DFT results

orthorhombic MoW$_2$Al$_6$ [C222] by PBEsol → electronic density of states near the Fermi level (within about 0.2 eV) 0.712 states/eV per atom
Fr2AgCl6 [Fm-3m], at 4.5 GPa by PBEsol → electronic density of states near the Fermi level (within about 0.2 eV) 0.292 states/eV per atom
tetragonal Au$_5$Zn$_3$ [P4/mmm], +1% (001) biaxial strain by LDA → electronic density of states near the Fermi level (within about 0.2 eV) 0.231 states/eV per atom
NiAs-type PtBi by r2SCAN → electronic density of states near the Fermi level (within about 0.2 eV) 0.452 states/eV per atom, mean carrier speed at the Fermi energy 9.239 10⁵ m/s, G$_H$ 33.34 GPa, E$_{Hill}$ 91.45 GPa, C$_{11}$ 154.1 GPa, C$_{12}$ 103.9 GPa
cubic Mn$_2$FeAs [F$\bar{4}$3m] by PBEsol → electronic density of states near the Fermi level (within about 0.2 eV) 0.779 states/eV per atom, mean carrier speed at the Fermi energy 1.674 10⁵ m/s, spin polarization near the Fermi level 96.82 %, highest spin moment of any atom 2.626 Bohr magnetons
VPd2 [Immm] by MVS → electronic density of states near the Fermi level (within about 0.2 eV) 0.823 states/eV per atom, mean carrier speed at the Fermi energy 4.065 10⁵ m/s
monoclinic ordered Ge$_{0.5}$Si$_{2.5}$C [Pm] by WC (remark: doubtful: the k-mesh, or the interpolation on it, may be too coarse) → electronic density of states near the Fermi level (within about 0.2 eV) 0.202 states/eV per atom
tetragonal Zr$_2$CrAg [P4/mmm] by vdW-DF3-opt2 → electronic density of states near the Fermi level (within about 0.2 eV) 1.049 states/eV per atom, mean carrier speed at the Fermi energy 2.964 10⁵ m/s
tetragonal LaCoGe$_6$ [P4/mmm] by LDA (remark: doubtful) → electronic density of states near the Fermi level (within about 0.2 eV) 0.603 states/eV per atom
orthorhombic TiTaIrCo$_5$ [Pmm2] by OFR2 → electronic density of states near the Fermi level (within about 0.2 eV) 0.890 states/eV per atom
monoclinic MnIrO$_4$ [P2/m], -2% (100) biaxial strain by r2SCAN (remark: doubtful) → electronic density of states near the Fermi level (within about 0.2 eV) 0.371 states/eV per atom, spin polarization near the Fermi level 81.92 %, highest spin moment of any atom 2.757 Bohr magnetons
La2Mo2C3 [C2/m] by PBEsol → electronic density of states near the Fermi level (within about 0.2 eV) 0.390 states/eV per atom